First-principles data

FeMn3Nd2Si4 (P-4m2)
functional: PBE
unit-cell parameter a: 3.957 Å
unit-cell edge length c: 10.42 Å

Ag2TaNbO6 (R3), +2.4% biaxial strain in the (11-20) plane
functional: r²SCAN
remark: doubtful
electron effective mass m*: 0.70 m_0